Computed values

With r2SCAN, we obtain for a neutral vacancy on the niobium sublattice (site 2 of 5) in ZnWNb14 (P4/mmm, #123) (32-atom simulation cell) an avg. 1NN radial relaxation around the defect (+ outward, − inward) of -0.130 angstrom and a maximum host-atom displacement of 0.157 angstrom.
With r²SCAN+D3(BJ), we obtain for a neutral vacancy on the tin sublattice (site 1 of 3) in Sn3Zr2S3Se7 (P1, #1) (30-atom simulation cell) an avg. 1NN radial relaxation around the defect (+ outward, − inward) of 0.107 angstrom and a maximum host-atom displacement of 0.748 angstrom.
With r2SCAN, we obtain for a neutral iridium-on-cobalt antisite defect in Ga4CoIr2 (R-3m, #166) (28-atom simulation cell) an avg. 1NN radial relaxation around the defect (+ outward, − inward) of 0.023 angstrom and a maximum host-atom displacement of 0.042 angstrom.
Calculations on a neutral Ru-on-Cr antisite in Nb2CrRuN2 (P4mm) (24-atom cell) with r2SCAN yield an avg. 1NN radial relaxation around the defect (+ outward, − inward) of 0.044 angstrom and a maximum host-atom displacement of 0.092 angstrom.
Calculations on a neutral antimony-on-arsenic antisite defect (site 2 of 6) in ordered Ga0.75Al0.25As0.75Sb0.25 (R3m, #160) (48-atom simulation cell) with r2SCAN yield an avg. 1NN radial relaxation around the defect (+ outward, − inward) of 0.129 angstrom and a maximum host-atom displacement of 0.130 angstrom.
Calculations on a neutral vacancy on the gold sublattice in AuSr2 (I4/mcm, #140) (24-atom simulation cell) with r2SCAN yield an avg. 1NN radial relaxation around the defect (+ outward, − inward) of 0.040 angstrom and a maximum host-atom displacement of 0.076 angstrom.
With r2SCAN, we obtain for a neutral vacancy on the zirconium sublattice (site 1 of 3) in Zr5CN4 (Immm, #71) (30-atom simulation cell) an avg. 1NN radial relaxation around the defect (+ outward, − inward) of 0.118 angstrom and a maximum host-atom displacement of 0.138 angstrom.
Calculations on a neutral vacancy on the scandium sublattice in VTi2ScO6 (R3, #146) (40-atom simulation cell) with r2SCAN yield an avg. 1NN radial relaxation around the defect (+ outward, − inward) of 0.122 angstrom and a maximum host-atom displacement of 0.155 angstrom.
With r2SCAN, we obtain for a neutral Ga vacancy in Fe6Ga2B (P31m) (27-atom cell) an avg. 1NN radial relaxation around the defect (+ outward, − inward) of -0.040 angstrom and a maximum host-atom displacement of 0.105 angstrom.
With r2SCAN, we obtain for a neutral vacancy on the silver sublattice in AgCa2 (I4/mcm, #140) (24-atom simulation cell) an avg. 1NN radial relaxation around the defect (+ outward, − inward) of 0.043 angstrom and a maximum host-atom displacement of 0.126 angstrom.
Calculations on a neutral Mn-on-Se antisite in CuMn2InSe4 (I-42m) (32-atom cell) with PBEsol yield an avg. 1NN radial relaxation around the defect (+ outward, − inward) of -0.660 angstrom and a maximum host-atom displacement of 0.846 angstrom.
Calculations on a neutral vacancy on the silicon sublattice (site 4 of 6) in ordered Ge0.5Si3Sn0.5C3 (Cm, #8) (42-atom simulation cell) with r2SCAN yield an avg. 1NN radial relaxation around the defect (+ outward, − inward) of 0.299 angstrom and a maximum host-atom displacement of 0.349 angstrom.
With r2SCAN, we obtain for a neutral Pt vacancy (next to 7 Ag and 5 Pt) in Pt5Ag6 (Cm) (33-atom cell) an avg. 1NN radial relaxation around the defect (+ outward, − inward) of -0.033 angstrom and a maximum host-atom displacement of 0.122 angstrom.
With r2SCAN, we obtain for a neutral vacancy on the cadmium sublattice (site 2 of 4) in ordered CdS0.75Se0.25 (Pm, #6) (32-atom simulation cell) an avg. 1NN radial relaxation around the defect (+ outward, − inward) of -0.065 angstrom and a maximum host-atom displacement of 0.087 angstrom.
With r2SCAN, we obtain for a neutral vacancy on the palladium sublattice in PdLa3Ge3 (Imm2, #44) (35-atom simulation cell) an avg. 1NN radial relaxation around the defect (+ outward, − inward) of -0.048 angstrom and a maximum host-atom displacement of 0.123 angstrom.
With r²SCAN+D3(BJ), we obtain for a neutral vanadium-on-tungsten antisite defect (next to 4 S and 2 Se) in VW3S7Se (Pm, #6) (24-atom simulation cell) an avg. 1NN radial relaxation around the defect (+ outward, − inward) of -0.050 angstrom and a maximum host-atom displacement of 0.055 angstrom.
With r2SCAN, we obtain for a neutral vacancy on the copper sublattice in MnCuYGe2 (I-4m2, #119) (25-atom simulation cell) an avg. 1NN radial relaxation around the defect (+ outward, − inward) of -0.100 angstrom and a maximum host-atom displacement of 0.107 angstrom.
Calculations on a neutral vacancy on the copper sublattice in CuLi5O4 (C2/m, #12) (40-atom simulation cell) with r2SCAN yield an avg. 1NN radial relaxation around the defect (+ outward, − inward) of 0.144 angstrom and a maximum host-atom displacement of 0.153 angstrom.
Calculations on a neutral Al-on-Fe antisite (site 1 of 2) in UFe8Al4 (C2/m) (26-atom cell) with PBEsol (remark: doubtful) yield an avg. 1NN radial relaxation around the defect (+ outward, − inward) of 0.047 angstrom and a maximum host-atom displacement of 0.338 angstrom.
Calculations on a neutral Ge vacancy (site 1 of 4) in SnGe4S2Se3 (R3m) (40-atom cell) with PBEsol yield an avg. 1NN radial relaxation around the defect (+ outward, − inward) of 0.039 angstrom and a maximum host-atom displacement of 0.366 angstrom.
Calculations on a neutral Te vacancy (site 2 of 4) in HfZr2NbTe8 (P-1) (24-atom cell) with r²SCAN+D3(BJ) yield an avg. 1NN radial relaxation around the defect (+ outward, − inward) of 0.405 angstrom and a maximum host-atom displacement of 0.561 angstrom.
Calculations on a neutral La-on-In antisite (site 1 of 2) in CsLaIn2Br6 (R3) (40-atom cell) with PBEsol yield an avg. 1NN radial relaxation around the defect (+ outward, − inward) of -0.234 angstrom and a maximum host-atom displacement of 0.444 angstrom.
Calculations on a neutral vacancy on the boron sublattice in FeTaB4 (P6/mmm, #191) (24-atom simulation cell) with PBEsol yield an avg. 1NN radial relaxation around the defect (+ outward, − inward) of -0.019 angstrom and a maximum host-atom displacement of 0.117 angstrom.
With r2SCAN, we obtain for a neutral vacancy on the platinum sublattice (site 4 of 4) in ZnPt9Sc2 (P4/mmm, #123) (24-atom simulation cell) an avg. 1NN radial relaxation around the defect (+ outward, − inward) of -0.035 angstrom and a maximum host-atom displacement of 0.106 angstrom.
With r2SCAN, we obtain for a neutral silver-on-platinum antisite defect in AgAu4Pt (Cmc2_1, #36) (36-atom simulation cell) an avg. 1NN radial relaxation around the defect (+ outward, − inward) of 0.011 angstrom and a maximum host-atom displacement of 0.021 angstrom.
Calculations on a neutral Au vacancy in CaLaAuCu (F-43m) (32-atom cell) with r2SCAN yield an avg. 1NN radial relaxation around the defect (+ outward, − inward) of 0.007 angstrom and a maximum host-atom displacement of 0.030 angstrom.
With r2SCAN, we obtain for a neutral platinum-on-scandium antisite defect (11-fold site) in PtSc6Te2 (P31m, #157) (27-atom simulation cell) an avg. 1NN radial relaxation around the defect (+ outward, − inward) of -0.047 angstrom and a maximum host-atom displacement of 0.663 angstrom.
Calculations on a neutral vacancy on the zinc sublattice in ZnMg5 (R32, #155) (48-atom simulation cell) with r2SCAN yield an avg. 1NN radial relaxation around the defect (+ outward, − inward) of 0.027 angstrom and a maximum host-atom displacement of 0.031 angstrom.
With r2SCAN, we obtain for a neutral O vacancy (4-fold site) in K4RuN6O12 (R-3) (46-atom cell) an avg. 1NN radial relaxation around the defect (+ outward, − inward) of -0.081 angstrom and a maximum host-atom displacement of 0.184 angstrom.
Calculations on a neutral vacancy on the nitrogen sublattice (site 1 of 5) in Hf8CN7 (P2/m, #10) (32-atom simulation cell) with r2SCAN yield an avg. 1NN radial relaxation around the defect (+ outward, − inward) of 0.034 angstrom and a maximum host-atom displacement of 0.078 angstrom.
Calculations on a neutral vacancy on the oxygen sublattice (site 2 of 9) in Zr4YO9 (P1, #1) (28-atom simulation cell) with r2SCAN yield an avg. 1NN radial relaxation around the defect (+ outward, − inward) of -0.053 angstrom and a maximum host-atom displacement of 0.241 angstrom.
Calculations on a neutral vacancy on the hydrogen sublattice in SrH2S2 (P-3m1, #164) (45-atom simulation cell) with r²SCAN+D3(BJ) yield an avg. 1NN radial relaxation around the defect (+ outward, − inward) of -0.003 angstrom and a maximum host-atom displacement of 0.078 angstrom.